* TiNbB4 (Immm): phonons alone in PBEsol, at 300 K electron mean free path λ (300 K) 17.9 nm
* HgBeTe2 (I-42d): HSEsol volume per atom 27.1 A^3/atom
* HfNiAg (I4mm): r2SCAN meta-GGA density 11.82 g/cm^3, energy above the convex hull of competing phases 122 meV atom⁻¹, crystal binding energy relative to isolated atoms 4.84 eV atom⁻¹, density of states at the Fermi energy 0.36 per eV per atom
* AgUF6 (P42/mcm): r²SCAN+U (remark: the magnetic order is undecided) maximum local moment m_max 0.89 μB, spontaneous magnetization 0.00 T, FM stabilisation energy against the most favourable competing order 0.0 meV per magnetic atom
* LuSnSbO6 (P312): TASK calculated difference between the minimum direct gap and the fundamental gap with the TASK functional 0.06 eV
* La2Cu2Al (Immm), (013) surface: r2SCAN meta-GGA surface formation energy 0.97 J m⁻²
* Al2Te2Se (Cc), temperature: 600, bands: hse06, carriers: electrons, doping: 19: r²SCAN's bands fitted to HSE06's (with spin-orbit coupling) HSE06+SOC band gap of the bands used 2.69 eV
* Mo3S3Br (R-3): r2SCAN meta-GGA net transport spin polarization along the majority-spin direction 0.00 %, lowest plasma frequency ωp along any direction 1.43 eV, largest principal plasma frequency 1.57 eV, ρλ figure of merit 38.5 10⁻¹⁶ Ω m², best-axis ρλ product 36.8 10⁻¹⁶ Ω m², resistivity scaling figure of merit ρ0 × λ (worst axis) 42.6 10⁻¹⁶ Ω m²
* BiInTeO6 (P312): G0W0@r²SCAN (with r²SCAN's spin-orbit coupling added) calculated Eg^dir (G0W0+SOC) 3.30 eV, calculated energy difference between the lowest direct and fundamental quasiparticle gaps (G₀W₀ including spin–orbit coupling) 0.02 eV
* Ti3TlN (Cmcm), (010) surface: r2SCAN meta-GGA work function Φ 4.33 eV
* LaMg2ZnP3 (P63/mmc): derived from AMSET without the carriers' screening of phonons (r²SCAN's bands fitted to HSE06's, with spin-orbit coupling), and from the phonons' Boltzmann equation (r²SCAN) p-type zT_max at 600 K with κ_lat extrapolated from 300 K 0.1133
* Tc6Ru2H (Fm-3m): r2SCAN meta-GGA magnetic moment per atom 0.00 μB/atom
* Pd5Se2 (C2/c): r2SCAN meta-GGA width of the photon-energy interval showing hyperbolic behaviour 0.00 eV, CIELAB chroma 4, CIELAB L* 75, CIELAB red–green component 1, b* (yellowness/blueness) 3, minimum plasma energy over polarizations 2.53 eV
* Pd14AlSi (P4/mmm): r2SCAN meta-GGA elastic shear modulus 31 GPa, Young modulus 88 GPa
* magnesium zirconate (R3c): fully quasi-harmonic phonons in HSE06 (with r²SCAN's k-mesh correction) full-QHA orientation-averaged linear expansion coefficient αL at 300 K with the HSE06 hybrid functional 8.2 10⁻⁶/K
* lead metastannate (R-3): derived from AMSET without the carriers' screening of phonons (r²SCAN's bands fitted to HSE06's, with spin-orbit coupling), and from the phonons' Boltzmann equation (r²SCAN+rVV10) p-type zT_max at 900 K with κ_lat extrapolated from 300 K 0.2112